Calculated properties

| Compound | Theory | Remark | Young's modulus [GPa] | Mean coordination | Mean bond length [Å] | Formation energy [eV/atom] | Pressure [GPa] |
|---|---|---|---|---|---|---|---|
| amorphous C71H29 at 2.335 g/cm³ | r²SCAN+rVV10 | a learned potential made the glass | 289 | 3.41 | 1.481 | 0.303 | 13 |